BSG dielectric containing four boron atoms per 15 silicon atoms (represented by Si30B8O72), reaction B-O + NH3 → B-NH2 + H-O of one molecule with one B-O bond, local environment of one typical 1.36 Å bond: 3 O around the attacked B, 1 B and 1 Si around the departing O, with a 145° bond angle at the latter by r2SCAN on r2SCAN+rVV10 geometries (remark: not checked against measurements; the glass is a bond-switching model; other bonds change too) => pre-reaction complex (PRC) formation energy from the free gas molecule and the empty glass host -0.81 eV
amorphous InGaZnO4, O atom (bonded to 1 Ga and 2 Zn; 3.01 Å from the defect) at an O vacancy holding one H (charge -1; as H on metal; the missing O was bonded to 1 Ga and 2 Zn; nearest metals Ga at 1.8 Å, Zn at 2.1 Å, In at 2.5 Å, Zn at 3.0 Å and Zn at 3.4 Å) by HSE06 on r2SCAN geometries (remark: such values missed their lab check; a learned potential made the glass; metals trap two of the electrons, and in HSE06 such forms are almost never as stable as charge +1; includes a lasting rearrangement of the glass; the sign means little, as η is near 1) => C_Q (e²qQ/h) of ¹⁷O 3.66 MHz
O-precovered Ru(0001) (0.25 ML, hcp sites, 2×2), surface Ru atom (bonded to O and 9 Ru, and to Mo of the adsorbate; 1.1 Å below the adsorbate-free surface's top heavy atom) beside reacted MoOCl4 (split into Cl3MoO (on O and Ru) and Cl (on Ru)), θ = 0.99 nm⁻² by r2SCAN+rVV10 (remark: other products may be lower) => Ru–O bond length 2.06 angstrom, length of the shortest ruthenium–ruthenium bond 2.58 angstrom, maximum Ru–Ru bond length 2.84 angstrom, Ru(surface)-Mo(adsorbate) bond distance 2.48 angstrom
Co(Me-amd)2 adsorbed on Al/Co-terminated CoAl(110), Me-amd: N,N'-dimethylacetamidinate by r2SCAN+rVV10//rev-vdW-DF2 (remark: the same calculation in rev-vdW-DF2 missed its lab check; may be bound too weakly, as this method favours another spin; the slab's lower magnetic state isn't used) => adsorption energy ΔE_ads (exothermic negative) -3.92 eV, formation energy (reference phases: Co(s), CH4(g), NH3(g), H2(g)) 7.92 eV
Zr–O bond cleavage in Zr(OH)3-OZr(OH)3 (a cluster model of ZrO2) by H3PO4 in aqueous solution, 3 additional explicit H₂O, etchant at 1 mol L⁻¹, path starting with binding of the new group at the metal center by B3LYP-D4/C-PCM (remark: this method missed its lab check; the metal has fewer neighbors than in many solids, so may react far more easily than its film; the metal may hold too few waters; ωB97M-V's barriers on metals are below measured ones; forms with a further bridge, which can be much lower, were left out) => rise in G at 25 °C evaluated between the same two points as the ωB97M-V barrier 56.6 kJ/mol
pristine free-standing hexagonal SiO2 bilayer with one Xe atom on it, physically adsorbed by HSE06-D3(BJ) on r2SCAN+rVV10 geometries => calculated Γ-point energy gap Eg in a supercell with 84 sheet atoms 7.06 eV
one Mo atom on free-standing monolayer 1H-WSe2 with one Se vacancy in the upper face by r2SCAN+rVV10 (remark: this method missed its lab check) => binding energy at the most stable site, relative to the free atom (positive = bound) 3.66 eV, lowest-energy-site energy with respect to bulk molybdenum 2.33 eV, energy of the lowest-energy site referenced to the adatom on the pristine sheet -2.93 eV
amorphous TiO2 with 4.1×10¹⁴ OH/cm², HfCl4 adsorbed on a full inhibitor layer of acetylacetone (enol) (bound by Hacac + OH* → C5H7O2* + H2O; 2.0 per nm²), less one molecule per cell,, 1.46 nm² periodic slab, gas held at 10 Pa by transition-state theory on rev-vdW-DF2//r2SCAN+rVV10 (remark: not checked against measurements; a better pose may have been missed; one patch of a glass that a learned potential made; with estimated vibrations) => log10(θ) at adsorption-desorption equilibrium for the intact molecule, 250 °C, reactions ignored -1.0
amorphous In-Ga-Zn oxide (In:Ga:Zn = 3:1:1), O atom (bonded to 4 In at 2.10 to 2.35 Å), defect-free, quenched sample 2 by LAK on r2SCAN geometries (remark: such values missed their lab check; a learned potential made the glass) => C_Q (e²qQ/h) of ¹⁷O 3.11 MHz
the aqueous cleavage of the Si-C bond of Si(OH)3-CH3 (a cluster model of a low-k organosilicate) by NH2O⁻, 3 further explicit waters, etchant at 1 mol/L, associative path by ωB97M-V/SMD//B3LYP-D4 (remark: this method missed its lab check) => G(reactant complex) − G(separated reactants) at 25 °C -12.1 kJ/mol, Gibbs energy of activation Δ‡G for TS1 measured from the isolated reactants (formation of the Si-O bond, 25 °C) 25.4 kJ/mol, ΔG of the adduct intermediate with respect to the separate reactants at 25 °C 17.3 kJ/mol, ΔG‡(TS2) with respect to the separated reactants for Si–C scission with H transfer at 25 °C 124.1 kJ/mol, ΔGPC relative to isolated reactants (T = 25 °C) -94.9 kJ/mol
the gas-phase reaction In(acnac)3 → In(acnac)2 + acnac, acnac: 4-methylamino-3-penten-2-onato by PBE0-D3(BJ) => d(In-N) to the leaving ligand in the reactant 2.231 angstrom, d(In-O) to the leaving ligand in the reactant 2.181 angstrom, sum of Wiberg-Mayer bond orders to the leaving ligand 0.79, Bader fragment charge of the leaving ligand before dissociation -0.68 e, electronic bond dissociation energy without fragment relaxation 418 kJ/mol
cubic zinc monosulfide, H_i–Na_Zn complex, charge 0, C3v symmetry, local vibrational mode: the 7th highest of 8, mostly of atoms other than the defect's H and Na, in a phonon gap by r²SCAN => fractional contribution to the mode's kinetic energy from the largest contributor of 3 sulfur atoms 2.53 Å from the defect's sodium 0.18, proportion of the vibrational mode's kinetic energy carried by an S neighbour 2.53 Å away from the Na of the defect (2nd greatest share of 3 such neighbours) 0.17, KE(S)/KE(mode) for S at 2.53 Å from defect Na (3rd highest ratio of 3 such atoms) 0.17, fraction of the mode's kinetic energy localized on the defect's Na atom 0.08, largest single-atom fractional contribution to the mode kinetic energy among the 3 Zn neighbors 2.81 Å away from the Na of the defect 0.07, fraction of the mode's kinetic energy on a Zn atom 2.81 Å from the defect's Na atom (2nd largest fraction among 3 such atoms) 0.07
antimony substituted for silicon at the coincidence interface between silicon-terminated CoSi2(111) and nitrogen-terminated WC-structured TaN(0001), solute coverage 1 atom per 0.86 nm², 7:12 coincidence cell, 10.9° rotation, TaN strained -2.2% and -2.2% by RPBE (remark: not checked against measurements; an idealized interface, with no sites tried inside the TaN; a lower structure may exist; the clean interface may be only metastable) => lowest segregation energy, referenced to a substitutional site in bulk CoSi2 (negative values favour segregation) -0.72 eV
the reaction HI* + Cl* → HCl* + I* on Cu(111) by r2SCAN+rVV10//rev-vdW-DF2 (remark: not checked against measurements) => ΔrE for separately adsorbed species -0.43 eV
Au2ScAl (space group Fm-3m) by RPBE (remark: not checked against measurements; the phonons aren't converged; the lattice has imaginary phonons at 295 K in one or more functionals) => resistivity–mean free path product, constant-λ approximation 10.6 ×10⁻¹⁶ Ω m²
a free-standing (0001) film of 4 cation layers cut from wurtzite (P63mc) GaN, 2×2 cell, with 3 × (F⁻ added on the positive face and H⁺ added on the negative face) per 35 Å² cell by r2SCAN+rVV10 (remark: not checked against measurements; rough, as the bare film leaves this phase) => E_ads per charge pair put on the faces of the bare film by taking up HF (negative if favourable) -3.553 eV
sapphire (aluminum(III) oxide), Si_O, charge state +4, off-site Si (interstitial–vacancy-like), free-carrier scattering neglected, defect concentration 1×10²⁰ cm⁻³, directionally averaged by HSE06 (partly with r2SCAN force constants) + T-matrix and Boltzmann transport (remark: the same calculation in r2SCAN missed its lab check on dopants that give free carriers; the defect's scattering is probably a little low) => relative reduction in κph (300 K) 36 %, defect-induced thermal resistivity at 300 K 15 m K/kW
2H-aluminium nitride, B_Al–B_Al complex, global-minimum configuration found for each charge state by r²SCAN (remark: not checked against measurements) => P_min (q = +1, EF at VBM), lowest principal value of the elastic dipole tensor Pij (P > 0 for expansion) -26.8 eV, elastic dipole tensor, middle principal component, q = +1, EF at VBM, positive if the defect expands the lattice -19.5 eV, maximum eigenvalue of the elastic dipole tensor Pij for q = +1 and EF = E_VBM (positive = expansive) -11.3 eV
reaction Sc(MeCp)3* + H* → Sc(MeCp)2* + MeCpH* on Al/Sc-terminated Al3Sc(111), MeCpH: 1-methylcyclopentadiene by RPBE//rev-vdW-DF2 (remark: this method puts whole depositions too far uphill) => ΔrE for separately adsorbed species 0.63 eV
reaction Rh(hfac)(CO)2* + O* → Rh(hfac)(CO)* + CO2* on Rh(211), hfac: hexafluoroacetylacetonate by RPBE//rev-vdW-DF2 (remark: this method puts whole depositions too far uphill) => ΔrE for separately adsorbed species 0.43 eV
one excess La atom in organosilicate low-k dielectric (SiCOH) with 1/4 of bridges as CH2, charge state +1, EF at midgap, averaged over the lowest-energy site of each cell by r²SCAN (remark: not checked against measurements; the glass is a bond-switching model) => E_sol (ref. bulk La) -0.39 eV, solution energy referenced to the isolated La atom -4.31 eV
hydrogenated amorphous silicon carbonitride (SiCN:H) with 21% H (modelled as Si46N32C26H28), reaction Si-C + H2O → Si-OH + H-C of one molecule with one Si-C bond, at one 1.91 Å bond picked for a low product, with the attacked Si bonded to 2 N and 2 C, and the leaving C to 1 H and 3 Si at angles of 84°, 114° and 122° to the bond by rev-vdW-DF2 on r2SCAN+rVV10 geometries (remark: not checked against measurements; the glass is a bond-switching model; this glass's gap and easiest reactions may be those of defects) => pre-reaction complex (PRC) formation energy from the free gas molecule and the empty glass host -0.64 eV
Si0.5Ge0.5(100), with OH on each dimer's Si and H on its Ge, on alternate sides of the row, after replacing 1.6 OH per nm² by Cl, reaction OH(surface) + 1/2 Cl2(g) → Cl(surface) + 1/2 O2(g) + 1/2 H2(g), 1.23 nm² surface cell by r2SCAN+rVV10 (remark: this method missed its lab check on metals; one random arrangement of the alloy) => average reaction energy from zero to this coverage 1.29 eV
hexafluorobutadiene adsorbed on bare C54-TiSi2(001), coverage 0.64 per nm², reacted: split into C4F3 (on Si and Ti) and 3 × F (on Ti), 3 C-F bonds opened by optB88-vdW (remark: not checked against measurements; the thin slab distorts; the surface is metastable, as it has a lower form; other products may be lower) => energy of reactive adsorption from the gas phase, negative for exothermic adsorption -8.65 eV